Computed values

When SiH2(NMe2)2 adsorbed on hydroxylated monoclinic ZrO2(-111), with 4.5 bridging OH per nm² (coverage 0.75 per nm², intact) is calculated with HSE06-D3//r2SCAN+rVV10 (remark: not checked against measurements; a bond of the surface opens), the energy of adsorption, negative when adsorption is favorable is -2.20 eV.